DFT results

harmonic transition-state theory on rev-vdW-DF2 run on elementary step N₂H₄* → NH₂NH* + H* on C₂H₅-covered Ru(101̄5) with 5.9 preadsorbed C₂H₅ per nm², supercell area of 1.35 nm² (remark: this method missed its lab check on clean surfaces' barriers; the layer rearranges into a lower form than its reference; the layer rearranges into a higher form than its reference, and a lower one may exist; the layer has a lower arrangement that the search missed; the barrier may be too high, as the path starts above the reactants' lowest state; the search may have missed a lower arrangement of the layer) finished: log10(k_rev/s⁻¹) at 300 °C, per site at unit coverages = 1.1
harmonic transition-state theory on rev-vdW-DF2 run on the reaction SiH2* → SiH* + H* on Si-terminated tetragonal MoSi2(112) (remark: this method missed its lab check on barriers; the surface itself rearranges) finished: log10(k_rev/s⁻¹) at 300 °C, per site at unit coverages = 6.2
harmonic transition-state theory on r2SCAN+rVV10//rev-vdW-DF2 run on H₂O(ads) → OH(ads) + H(ads) on MeCp-covered Rh(211) (1.7 MeCp/nm²), supercell area of 1.78 nm² (remark: the same calculation in rev-vdW-DF2 missed its lab check on clean surfaces' barriers; the layer has a lower arrangement that the search missed; counts from the reactant's rearranged layer; the slab's lower magnetic state isn't used) finished: log10(k_rev/s⁻¹) at 300 °C, per site at unit coverages = 1.0
harmonic transition-state theory on optB88-vdW//rev-vdW-DF2 run on reaction Ir(cyclo[CH₂CH₂CHCHCH₂CHCHCH])(EtCp)* → Ir(EtCp)* + cyclo[CH₂CH₂CHCHCH₂CHCHCH]* on Ir(100) (remark: the same calculation in rev-vdW-DF2 missed its lab check on barriers; DFT didn't follow the whole path) finished: log10(k_rev/s⁻¹) at 300 °C, per site at unit coverages = -8.8
harmonic transition-state theory on optB88-vdW//rev-vdW-DF2 run on CHN(C)CHCHN* → CHCHN* + CHNC* on Co/Si-terminated CoSi₂(110) (remark: the same calculation in rev-vdW-DF2 missed its lab check on barriers; the barrier may be far too high, as the path may not begin at the reactant's lowest pose) finished: log10(k_rev/s⁻¹) at 300 °C, per site at unit coverages = 3.0
harmonic transition-state theory on RPBE//rev-vdW-DF2 run on the reaction WOF4* + Si(CH3)3* → WOF3* + SiF(CH3)3* on W(110) (remark: the path may rise further; only an estimate, as no saddle converged; further bonds break past the saddle) finished: log10(k_rev/s⁻¹) at 300 °C, per site at unit coverages = -8.6
harmonic transition-state theory on RPBE//rev-vdW-DF2 run on reaction CH* → C* + H* on Al/Cu-terminated θ-CuAl2(101) (remark: the surface itself rearranges) finished: log10(k_rev/s⁻¹) at 300 °C, per site at unit coverages = 3.8
harmonic transition-state theory on optB88-vdW//rev-vdW-DF2 run on the reaction SiH3Cl* → SiH3* + Cl* on Si-terminated NbSi2(10-12) precovered with 13.7 Si per nm², 1.53 nm² cell (remark: the same calculation in rev-vdW-DF2 missed its lab check on clean surfaces' barriers; the surface itself rearranges; the layer has a lower arrangement that the search missed) finished: log10(k_rev/s⁻¹) at 300 °C, per site at unit coverages = -1.9